At the r²SCAN level, tetragonal RbKCs2Se2 [P-4m2, No. 115] shows a static dielectric constant κ of 6.
At the LDA level, tetragonal Mg2Hg2Se3Te [P-4m2, No. 115] (-0.8% (100) biaxial strain) shows a lowest zone-centre optic mode frequency (negative when imaginary) of 15.07 cm^-1.
At the HSE06+D3(BJ) level, monoclinic AlGa2Te3 [C2/m, No. 12] (uniaxial [010] strain of +2.4%) shows a calculated bandgap of 1.7 eV.
According to HSE06, monoclinic ZrLi2Se3 [C2/m, No. 12] has a calculated bandgap of 1.8 eV.